Simulation summary

Task: estimate the PBE+U result for orthorhombic GdCo2Ge (Pnma, no. 62).
Answer: lattice constant a 7.258 Å, lattice constant b 6.421 Å and lattice constant c 5.571 Å

Task: estimate the GGA-PBEsol result for monoclinic AlIn5As6 (Cm, no. 8) (+2% uniaxial deformation along [010]).
Answer: lattice constant a 7.299 Å, lattice constant b 13.00 Å, lattice constant c 7.307 Å, density 5.317 g/cm³, mean distance to the nearest neighbour 2.562 Å and shortest distance from In to its first shell of neighbours 2.612 Å

Q: What does GGA-PBEsol give for Sr2FeO3Cl (P4/nmm)?
A: The lattice constant a is 3.879 Å, the lattice constant c is 14.29 Å, the density is 4.859 g/cm³, the mean distance to the nearest neighbour is 2.243 Å, the shortest distance from Fe to its first shell of neighbours is 1.905 Å and the longest distance from Fe to its first shell of neighbours is 1.963 Å.
Experiment gives it a = 3.92, c = 14.297 Å.

Task: estimate the GGA-PBEsol result for antifluorite K2O (Fm-3m).
Answer: lattice constant a 6.347 Å, density 2.446 g/cm³, mean distance to the nearest neighbour 2.749 Å, shortest distance from O to its first shell of neighbours 2.749 Å and longest distance from O to its first shell of neighbours 2.749 Å
In experiments on it, a = 6.449 Å (antifluorite) and the density is 2.32 g/cm³ (cubic, 293 K, listed as specific gravity).

Q: What does rVV10 give for orthorhombic WMo3Se4Te4 (Imm2, no. 44) ((010) in-plane biaxial strain of +1.5%)?
A: The lattice constant a is 3.526 Å, the lattice constant b is 27.44 Å, the lattice constant c is 6.089 Å, the density is 7.316 g/cm³, the mean distance to the nearest neighbour is 2.645 Å and the shortest distance from W to its first shell of neighbours is 2.597 Å.

Q: What does r2SCAN+D3(BJ) give for triclinic H12CuSnN2O6 (P-1, no. 2) ((100) in-plane biaxial strain of -3%)?
A: The lattice constant a is 4.857 Å, the lattice constant b is 5.346 Å, the lattice constant c is 6.406 Å, the density is 3.356 g/cm³, the mean distance to the nearest neighbour is 1.093 Å and the shortest distance from Sn to its first shell of neighbours is 2.046 Å.

Task: estimate the GGA-PBEsol result for orthorhombic YRe2SiC (Cmcm, no. 63).
Answer: lattice constant a 3.921 Å, lattice constant b 10.82 Å, lattice constant c 7.230 Å, density 10.86 g/cm³, mean distance to the nearest neighbour 2.196 Å and shortest distance from Re to its first shell of neighbours 1.940 Å

Task: estimate the r²SCAN result for InGaTeSe (Ima2) (+2% uniaxial strain along [100]).
Answer: lattice constant a 6.651 Å, lattice constant b 8.356 Å, lattice constant c 8.319 Å, density 5.619 g/cm³, mean distance to the nearest neighbour 2.717 Å and shortest distance from In to its first shell of neighbours 3.326 Å

Q: What does GGA-PBE give for wurtzite CdTe ((0001) in-plane biaxial strain of +1%)?
A: The lattice constant a is 4.722 Å, the lattice constant c is 7.611 Å, the density is 5.423 g/cm³, the mean distance to the nearest neighbour is 2.875 Å, the shortest distance from Cd to its first shell of neighbours is 2.875 Å and the longest distance from Cd to its first shell of neighbours is 2.881 Å.
When unstrained CdTe (wurtzite, P63mc) is measured, a = 4.57, c = 7.47 Å (298 K) and the density is 5.9 g/cm³ (300 K).

Task: estimate the GGA-PBEsol result for monoclinic ZrGe2SiO8 (C2, no. 5) (C2-ordered, unlike-pair fraction 100%).
Answer: lattice constant a 7.389 Å, lattice constant b 7.338 Å, lattice constant c 7.456 Å, density 3.225 g/cm³ and mean distance to the nearest neighbour 1.714 Å

Q: What does GGA-PBE give for tetragonal HoCo4Pb6 (I-42m, no. 121)?
A: The lattice constant a is 6.900 Å and the lattice constant c is 9.838 Å.

Task: estimate the GGA-PBEsol result for Cd4HgTe5 (R3m).
Answer: lattice constant a 4.598 Å, lattice constant c 56.20 Å, density 6.236 g/cm³ and mean distance to the nearest neighbour 2.813 Å

Task: estimate the GGA-PBEsol result for hexagonal Lu2CoIn3 (P63/mmc, no. 194) (ferromagnetic order).
Answer: lattice constant a 5.748 Å, lattice constant c 8.647 Å, density 10.11 g/cm³ and mean distance to the nearest neighbour 2.852 Å

Task: estimate the GGA-PBEsol result for cubic MnFe3 (Pm-3m, no. 221) (remark: doubtful).
Answer: lattice constant a 3.416 Å, density 9.269 g/cm³, mean distance to the nearest neighbour 2.415 Å, shortest distance from Mn to its first shell of neighbours 2.415 Å and longest distance from Mn to its first shell of neighbours 2.415 Å

Task: estimate the GGA-PBEsol result for PbB2CGe (Ima2) (at 9 GPa).
Answer: lattice constant a 7.995 Å, lattice constant b 6.393 Å, lattice constant c 5.494 Å, density 7.414 g/cm³ and mean distance to the nearest neighbour 1.846 Å

Task: estimate the GGA-PBE result for tetragonal TiZnGa2 (P4/mmm, no. 123) (+1.5% uniaxial deformation along [001]).
Answer: lattice constant a 3.959 Å, lattice constant c 3.945 Å, density 6.787 g/cm³, mean distance to the nearest neighbour 2.794 Å, shortest distance from Ti to its first shell of neighbours 2.794 Å and longest distance from Ti to its first shell of neighbours 2.799 Å

Q: What does GGA-PBEsol give for tetragonal SnGeS4 (I-4, no. 82)?
A: The lattice constant a is 5.696 Å, the lattice constant c is 9.406 Å, the density is 3.478 g/cm³, the mean distance to the nearest neighbour is 2.256 Å, the shortest distance from S to its first shell of neighbours is 2.223 Å and the longest distance from S to its first shell of neighbours is 2.418 Å.

Q: What does GGA-PBEsol give for rhombohedral FePd (R-3m, no. 166) ((0001) in-plane biaxial strain of -1%)?
A: The lattice constant a is 2.653 Å, the lattice constant c is 12.97 Å, the density is 10.22 g/cm³, the mean distance to the nearest neighbour is 2.650 Å, the shortest distance from Pd to its first shell of neighbours is 2.650 Å and the longest distance from Pd to its first shell of neighbours is 2.653 Å.

Task: estimate the PBE+U result for MgCoMn3O8 (R-3m).
Answer: lattice constant a 5.871 Å and lattice constant c 14.96 Å

Q: What does PBE+D3(BJ) give for monoclinic ReWS4 (Pm, no. 6) (+3% uniaxial deformation along [100])?
A: The lattice constant a is 5.618 Å, the lattice constant b is 3.107 Å, the lattice constant c is 6.254 Å, the density is 7.924 g/cm³, the mean distance to the nearest neighbour is 2.394 Å and the shortest distance from Re to its first shell of neighbours is 2.382 Å.

Q: What does GGA-PBE give for Ta2WPtSi4 (Pm) (-1.5% uniaxial strain along [010])?
A: The lattice constant a is 4.762 Å, the lattice constant b is 4.119 Å, the lattice constant c is 6.266 Å, the density is 11.68 g/cm³, the mean distance to the nearest neighbour is 2.504 Å and the shortest distance from W to its first shell of neighbours is 2.457 Å.

Task: estimate the GGA-PBEsol result for MnCoPd3Ni3 (P-4m2) (+1% uniaxial strain along [001]).
Answer: lattice constant a 3.652 Å, lattice constant c 7.473 Å, density 10.15 g/cm³, mean distance to the nearest neighbour 2.536 Å, shortest distance from Co to its first shell of neighbours 2.511 Å and longest distance from Co to its first shell of neighbours 2.582 Å

Task: estimate the GGA-PBEsol result for 2H-CuInO2 ((0001) in-plane biaxial strain of -1.2%).
Answer: lattice constant a 3.260 Å, lattice constant c 11.67 Å, density 6.505 g/cm³, mean distance to the nearest neighbour 1.921 Å and strain normal to the (0001) plane 0.775 %

Task: estimate the GGA-PBE result for trigonal Cu2SSe (P3m1, no. 156) (+0.75% uniaxial deformation along [0001]).
Answer: lattice constant a 3.883 Å, lattice constant c 17.25 Å, density 5.265 g/cm³, mean distance to the nearest neighbour 2.312 Å, shortest distance from S to its first shell of neighbours 2.248 Å and longest distance from S to its first shell of neighbours 2.402 Å